When La incorporated on the Al sublattice in tetragonal Al2SbAs (P-4m2) (chemically ordered alloy) is calculated with r2SCAN+rVV10, the Bader charge of the La atom in charge state 0 is 1.57 e.
When a top La atom (originally bonded to 6 O) carrying 2 CH3COO (the surface has 2 H on its O atoms) on hexagonal La2O3(0001) with no adsorbed species (1.20 nm² slab cell) is calculated with r2SCAN+rVV10, the atomic charge of La from Bader analysis is 2.12 e, the total net charge on the ligands (Bader) is -1.64 e, the outward relaxation of the La atom is 0.10 angstrom, the shortest La-surface bond distance, d_min is 2.30 angstrom and the CN of La to the surface (remaining bonds, excluding ligands) is 5.